Calculated properties

In the lab, undoped Li2CoSnS4 (monoclinic, Pc) shows a band gap of 2.42 eV. Calculations on the Fe(Co) defect in lithium cobalt tin sulfide (Li2CoSnS4) (Pc, no. 7) (substitution level 1/4) with vdW-DF2 (remark: doubtful) yield a theoretical largest eigenvalue gap in the neighborhood of the Fermi level of 0.446 eV.

With DFT (PBEsol), we obtain for Ga2In4AsSb5 (Pmm2, no. 25) a cell volume per atom of 31.4 Å³/atom.

Calculations on potassium sodium palladium sulfide (KNaPdS2) (Cmc21, no. 36) with HISS yield a theoretical band gap of 2.80 eV.

Calculations on the In(Ta) defect in strontium zirconium tantalum oxide (Sr2ZrTaO6) (P-1, no. 2) (substitution level 1/4) with HSE06 hybrid DFT yield a mean density of states in a window of roughly ±0.4 eV centred on EF of 0.127 states/eV per atom.

Calculations on the (11-20) face of potassium lithium lutetium antimonide (KLi2LuSb2) (P-3m1, no. 164) (t_film = 6.9 Å) with HSEsol (remark: doubtful: it includes the strain energy of another functional's geometry) yield a surface formation energy of 0.56 J/m2.

Calculations on TiWO5 (Pmm2) with r2SCAN meta-GGA yield a lattice parameter a of 3.800 Å, a lattice constant b of 12.62 Å and a cell parameter along the c axis of 3.827 Å.

Calculations on the neutral v(Ge) defect (4-fold site) in strontium gold zinc germanide (Sr2Au4ZnGe3) (P-4m2, no. 115) (cell size N_atoms = 30) with r2SCAN meta-GGA yield an average displacement of first-nearest-neighbor atoms away from the defect site of 0.077 Å and a maximum host-atom displacement Δr_max of 0.156 Å.

With HSE12s, we obtain for the (11-20) surface of K4MgCdSn2 (P-6m2) (13.0 Å film) (remark: doubtful: the gap is so narrow that the bands may be crossed or inverted) a theoretical direct band gap of 0.146 eV.

With HSEsol, we obtain for ordered Cd0.6Hg0.4Se0.4Te0.6(0 1 0) surface (Cm, no. 8) (t_film = 9.0 Å) a theoretical direct band gap of 1.688 eV.

Calculations on intermetallic TiTa2Mo3(1 1 0) surface (P4/mmm, no. 123) (t_film = 9.0 Å) with r2SCAN meta-GGA yield a mean nearest-neighbour distance of 2.695 Å, a vertical distance between the film's topmost and bottommost nuclei of 6.751 Å and a closest atom–atom distance of 2.634 Å.

With DFT (PBEsol), we obtain for a neutral Cu-on-Ag antisite in Au4AgCu2 (Pbam) (28-atom cell, from the pure elements) an E_f of 0.27 eV.

Calculations on RhPSe(1 1 0) surface (P213, no. 198) (t_film = 8.2 Å) with r2SCAN meta-GGA yield a mean nearest-neighbour distance of 2.291 Å, a vertical distance between the film's topmost and bottommost nuclei of 7.797 Å and a closest atom–atom distance of 2.204 Å.

With r2SCAN meta-GGA, we obtain for intermetallic CaNb11Au4 (Immm, no. 71) (close dopant pair) a shortest Ca–Ca distance of 2.680 Å.

Calculations on Re substituting for Co (12-fold site) in Co2Al5 (P63/mmc) (1 in 8) with DFT-LDA (remark: doubtful: it includes the strain energy of another functional's geometry) yield a ΔE_sub of 1.22 eV.

With HSE06 hybrid DFT, we obtain for rubidium potassium rhodium chloride (Rb2KRhCl6) (P-3m1, no. 164) a lattice parameter a of 7.194 Å and a cell parameter along the c axis of 7.632 Å.

With HSE12s, we obtain for the (0 0 1) face of ruthenium aluminum phosphide (Ru6Al5P) (Immm, no. 71) (t_film = 6.3 Å) (remark: doubtful: it includes the strain energy of another functional's geometry) a surface formation energy of 2.57 J/m2.